Formula	Symmetry	Functional	Heat of formation [eV atom⁻¹]
K2NiMnCl6	P21/m	r²SCAN+U+rVV10	-1.71